The reaction Si-H + HBr → Si-Br + H2 of one molecule with one Si-H bond in hydrogenated amorphous silicon carbide (SiC:H) with 42% H (modelled as Si40C44H60) (at one 1.48 Å bond picked as typical, with the attacked Si bonded to 1 H and 3 C, and the leaving H to 1 Si) was studied in transition-state theory on r²SCAN+rVV10 (remark: not checked against measurements; the glass is a bond-switching model; no tunnelling or back reaction), where its log10 of the prefactor in s⁻¹ (including the zero-point term, 900 °C) equals 12.7.
a Si dangling bond (backed by three Si) with P in place of the Si near the interface of SiO2 on Si0.75Ge0.25(001) strained to Si (0.8 Å into the Si0.75Ge0.25 from interface 2) was studied in HSE06 (remark: one site in one model), where its net spin moment (charge state 0) equals 0.00 μB, its length of the P atom's shortest bond, to Si (charge state 0) equals 2.314 Å and its intrinsic atomic orbital (IAO) charge of the P atom (charge state 0) equals -0.25 e.
Hf0.5Zr0.5O2, polar orthorhombic phase (Pca21) ((101) film at +3% biaxial strain, one quasi-random Hf16Zr16O64 cell, uniform polarization reversal with oxygen crossing the cation planes, through Pbcm) was studied in LDA (remark: the same calculation in r2SCAN+rVV10 missed its lab check; real films switch at far lower fields), where its intrinsic coercive field from the path's steepest slope (forward) equals 19.0 MV/cm and its intrinsic coercive field from the path's steepest slope (backward) equals 18.9 MV/cm.
Within rev-vdW-DF2 on r²SCAN+rVV10 geometries, the reaction B-O + HCl → B-Cl + H-O of one molecule with one B-O bond in borosilicate glass (BSG) with 4 B atoms per 15 Si atoms (Si30B8O72 cell) (mean over 3 typical bonds) (remark: barely checked against measurements; the glass is a bond-switching model; probably about 0.2 eV too low, to judge by coupled cluster on molecules; at some sites the attacked bond doesn't fully break) is found to have a transition-state energy (relative to the free gas and the empty glass) of 0.89 eV and an activation barrier (from the molecule's lowest state beside the bond) of 1.01 eV.
Within r²SCAN+rVV10, wurtzite Al0.67Sc0.33N alloyed with Y at 16.7% of the cation sites ((0001) film at -1% biaxial strain, one quasi-random Al24Sc16Y8N48 cell, uniform polarization reversal through the layered hexagonal structure) is found to have a volume per cation site (at the transition state) of 23.00 Å³, a c/a ratio (at the transition state) of 1.388 and a calculated band gap (at the transition state) of 1.38 eV.
Cr on W's site at the 1/2⟨111⟩ 71° mixed dislocation in W (Im-3m) (Burgers vector 1/2⟨111⟩, line along ⟨111⟩, glide plane (110), one defect per 8.2 Å of line) was studied in RPBE on PBEsol geometries (remark: the same calculation in r2SCAN missed its lab check), where its binding energy to the dislocation (positive if they attract) equals 0.85 eV.
A Si atom (in SiH3; bonded to 3 H, and to N of the surface) of reacted SiH4 (split into SiH3 (on N) and H (on Si)) on bare β-Si3N4(10-10) (coverage 0.76 per nm²) was studied in PBEsol ΔSCF on r²SCAN+rVV10 geometries (remark: not checked against measurements; other products may be lower), where its core-level Si 2p3/2 binding-energy shift (relative to Si bonded to 4 H in gaseous SiH4) equals -0.66 eV.
Within r²SCAN-D4//ωB97X-D3(BJ), the reactant complex of the gas-phase abstraction Cu(dmap)2 + OH → Cu(CH3N(CH2)CH2CH(CH3)O)(dmap) + H2O (singlet; dmap: 1-dimethylamino-2-propoxide) (remark: not checked against measurements) is found to have an enthalpy at 298 K relative to the separated reactants of -149.0 kJ/mol.
Interstitial Pt in 4H-SiC (P63mc) (4H polytype, charge +1, spin 1/2, about C1 symmetry, nucleus: C with 4 Si at 1.84 to 2.04 Å and 1 Pt at 2.18 Å, 3.38 Å from the atom with the most spin) was studied in r²SCAN on HSE06 geometries, where its net spin on the atom (in its Voronoi cell) equals 0.050 electrons.
an O vacancy with added Cl near the interface of amorphous Al2O3 on amorphous SiO2 (0.6 Å into the amorphous Al2O3 from interface 1) was studied in HSE06 (remark: one site in one model; a lower structure may be missing; not checked against measurements), where its binding energy (positive if bound) relative to a free Cl atom (Fermi level at the VBM of amorphous Al2O3) equals 0.87 eV.
Within r²SCAN on HSE06 geometries, vanadium (V, which isn't a vacancy) on Ga's site in β-Ga2O3 (C2/m) (charge 0, spin 1, on the Ga site with 6 O at a mean 2.00 Å, about Cs symmetry, nucleus: Ga with 4 O at 1.83 to 1.86 Å, 3.33 Å from the atom with the most spin, mean of 2 alike) is found to have a quadrupole coupling eQVzz/h of ⁶⁹Ga of 14.5 MHz and a net spin on the atom (in its Voronoi cell) of 0.004 electrons.
thermal ALD of NiSi from Ni(N,N'-dimethylacetamidinate)2 followed by Si3H8 on the Ni/Si-terminated NiSi(010) surface (cell axes ordered b < a < c) (doses: 10 Pa for 2 s then 100 Pa for 10 s, with 5 s purges, Me-amd: N,N'-dimethylacetamidinate) was studied in a mean-field microkinetic model on r²SCAN+rVV10//rev-vdW-DF2 (worse than guessing on published processes) (remark: this model missed its lab check; growth from the precursor alone may be false; the precursor already loosens a ligand as it lands; the model has no sink for the precursor's carbon, so any that stays limits growth; saturation is unsure, as dense layers rebuild the surface; unlimited, CVD-like growth from an endless supply of gas, off the film's composition, with solid C favoured; the amount may depend on the film's assumed reach), where its net Ni growth per cycle (400 °C) equals 1000 atoms/nm² and its net Si growth per cycle (400 °C) equals 2000 atoms/nm².
Within HSE06, a C–Mg defect pair (C_O–Mg_Al) in alpha-aluminum oxide (R-3c, #167) (charge 0, spin 1/2, about C1 symmetry, nucleus: Al with 5 O at 1.79 to 2.06 Å and 1 C at 2.00 Å, 2.0 Å from the atom with the most spin) (remark: the sign means little, as η is near 1) is found to have a quadrupole coupling eQVzz/h of ²⁷Al of -6.67 MHz and a field-gradient asymmetry η of 0.90.
Within DD-r²SCAN + one-dimensional multiphonon theory with HSE06 coupling, interstitial O in MgO (Fm-3m) (net spin 0 μB at charge 0 and 1 μB at charge -1) (remark: a lower electronic state was found; one charge is never the lowest (negative U); from an extrapolated curve; other routes probably dominate; such values missed their lab check badly, and real capture can be far faster) is found to have a direct multiphonon capture cross-section at 300 K (electron capture at charge 0) of 1.2e-21 cm².
Within r2SCAN, Ni on Ce's site in ceria (CeO2) (Fm-3m) (remark: this charge state isn't settled) is found to have a distance from the Ni atom to its nearest neighbour, O (charge +1) of 1.87 Å, a displacement of the Ni atom from the lattice site (charge +1) of 0.92 Å, a distance from the Ni atom to its nearest neighbour, O (charge -1) of 1.79 Å, a displacement of the Ni atom from the lattice site (charge -1) of 1.10 Å, a distance from the Ni atom to its nearest neighbour, O (charge -2) of 1.85 Å and a displacement of the Ni atom from the lattice site (charge -2) of 1.21 Å.
Within rev-vdW-DF2, an ordered monolayer of the phosphonic acid C8H19O3P (R-PO(OH)2 → RPO3* + H2, R = octyl) on clean Pt(111) (3.75 molecules per nm², 1 per cell) is found to have a number of gauche bonds in the tails of 0 per cell, a mean number of bonds to the surface of 3 per molecule and a mean bond length from the molecule's O to the surface's Pt of 2.08 Å.
Within r2SCAN, an O atom (bonded to 2 In and 1 Ga; 3.13 Å from the defect) at an O vacancy (charge +2; the missing O was bonded to 1 In and 2 Ga; nearest metals Ga at 1.7 Å, In at 2.3 Å, Ga at 2.9 Å, Ga at 3.0 Å and In at 3.5 Å) in a-InGaZnO (In:Ga:Zn = 3:2:1) (remark: such values missed their lab check; a learned potential made the glass) is found to have a quadrupole coupling C_Q of ¹⁷O of 4.63 MHz and a field-gradient asymmetry η of 0.35.
Within HSE06 on r²SCAN geometries, an O atom (bonded to 3 Ga; 3.81 Å from the defect) at an O vacancy (charge +2; the missing O was bonded to 3 Ga; nearest metals Ga at 1.9 Å, Ga at 2.8 Å, Ga at 2.9 Å, Ga at 3.1 Å and Ga at 3.6 Å) in amorphous Ga-Zn oxide (Ga:Zn = 5:1) (remark: such values missed their lab check; a learned potential made the glass; includes a lasting rearrangement of the glass) is found to have a quadrupole coupling C_Q of ¹⁷O of 5.55 MHz.
gaseous Zn(OSiMe3) (name: (trimethylsiloxo)zinc) was studied in G0W0@ωB97X-D3(BJ)//ωB97X-D3(BJ) (remark: not checked against measurements), where its binding energy of occupied level 7 (counted from the highest, with levels of like energy grouped) equals 13.3 eV, its binding energy of occupied level 8 (counted from the highest, with levels of like energy grouped) equals 13.7 eV, its binding energy of occupied level 9 (counted from the highest, with levels of like energy grouped) equals 14.1 eV, its binding energy of occupied level 10 (counted from the highest, with levels of like energy grouped) equals 14.3 eV, its binding energy of occupied level 11 (counted from the highest, with levels of like energy grouped) equals 15.3 eV and its binding energy of occupied level 12 (counted from the highest, with levels of like energy grouped) equals 15.5 eV.
A W atom (in F4W; bonded to 4 F, and to 3 Ge of the surface) of the adsorbed product of the step WF5* → WF4* + F* (earlier: WF6 dissociates at its bond to F) on Ge(100)-p(2×2) (clean, buckled dimers) (coverage 0.78 per nm²) was studied in r²SCAN on r²SCAN+rVV10 geometries (remark: the product may have lower forms; less sure, as electrons probably drifted into a level that the hole pulls down), where its Bader charge of W (with the core hole, counting its charge) equals 1.93 e and its adsorbate's gain of Bader electrons with the core hole (which overstates the charge transfer) equals 1.03.
the 8-formula-unit CaTiO3 perovskite supercell with 2 Na substituted for Ca and 2 Nb for Ti (one quasi-random cell, stress-free) was studied in LDA (remark: not checked against measurements; the perovskite cell's tilts and polarity may come from its cation order), where its energy relative to 0.75 perovskite CaTiO3 + 0.25 perovskite NaNbO3 equals 31.2 meV per formula unit.
the aqueous conversion of [Sn(C2O4)2]²⁻ (pyramidal, with the ion at the apex, singlet, ligand bound by 4 carboxyl O) to [Sn(C2O4)2(H2O)]²⁻ (square pyramidal, singlet, ligand bound by 4 carboxyl O) (balanced by liquid water; ligand, in any protonation state: oxalate) was studied in ωB97M-V/SMD//B3LYP-D4 with 12 explicit outer waters and a learned potential's vibrations (remark: not checked against measurements; unsure by about 10 kJ/mol), where its standard Gibbs energy change at 25 °C equals 39.0 kJ/mol.
Within optB86b-vdW, a bilayer of ZrSSe (Se-Zr-S from the bottom) on HfSe2 in AbC BaC stacking (sites lettered from the bottom, anions in capitals, strained to a common lattice) (remark: not checked against measurements) is found to have a calculated band gap of 0.37 eV.
Within harmonic transition-state theory on rev-vdW-DF2, the reaction SiH3CH3* → SiH2CH3* + H* on Si-terminated tetragonal MoSi2(112) precovered with 6.5 Br per nm² (1.24 nm² cell) (remark: this method missed its lab check on clean surfaces' barriers; the surface itself rearranges; the layer has a lower arrangement that the search missed; the layer rearranges into a higher form than its reference, and a lower one may exist) is found to have a log10 of the forward rate constant in s⁻¹ (200 °C) of -1.0, a log10 of the forward rate constant in s⁻¹ (300 °C) of 1.2 and a log10 of the forward rate constant in s⁻¹ (400 °C) of 2.7.